Calculated properties

We ran r²SCAN ΔSCF on a Ta atom (bonded to 1 O at 2.19 Å and 5 C at 2.20 to 2.30 Å; in the electrode's outer plane) in a stack of monoclinic HfO₂(001) sandwiched between TaC(001) electrodes (remark: atoms' shifts narrowly missed their lab check; one small model of the interface) and found that its ΔBE (Ta 4f, Fermi-referenced solid minus vacuum-referenced TaF₅ gas) is -11.82 eV and its EB(Ta 4f) − mean EB(Ta 4f, electrode interior) is 0.16 eV.

We ran r²SCAN on HSE06 geometries on Si on C's site next to interstitial H in 4H-SiC [P63mc] (4H polytype, charge 0, spin 1/2, on the hexagonal site of C, about Cs symmetry, nucleus: Si with 1 H at 1.84 Å, 3 C at 1.87 to 1.88 Å and 1 Si at 2.18 Å, 1.84 Å from the atom with the most spin) (remark: this charge is never the stable one; the isotropic part lacks core polarization) and found that its ²⁹Si isotropic hyperfine coupling constant is -118 MHz and its anisotropic ²⁹Si hyperfine constant b (A∥ = a + 2b) is -10.9 MHz.

When PdSn3 [Cmce] (r2SCAN structure, axes b < c < a) is calculated with DFT-PBEsol, the areal ballistic conductance for transport normal to the (001) plane is 0.390 ×10¹⁵ S/m², the areal ballistic conductance for transport normal to the (100) plane is 0.406 ×10¹⁵ S/m², the areal ballistic conductance for transport normal to the (010) plane is 0.398 ×10¹⁵ S/m², the areal ballistic conductance for transport normal to the (110) plane is 0.420 ×10¹⁵ S/m², the areal ballistic conductance for transport normal to the (101) plane is 0.408 ×10¹⁵ S/m² and the areal ballistic conductance for transport normal to the (011) plane is 0.397 ×10¹⁵ S/m².

When an O atom (neighbours Zn at 1.98 Å (which has 5 O), Zn at 1.99 Å (4 O), Zn at 2.04 Å (4 O), In at 2.05 Å (5 O)) in amorphous InGaZnO4 of low density (5.53 g/cm³) (defect-free, quenched sample 8) is calculated with HSE06 ΔSCF on r²SCAN geometries (remark: not checked against measurements; a learned potential made the glass), the ΔBE(O 1s) relative to the O mean in the defect-free film is -0.02 eV.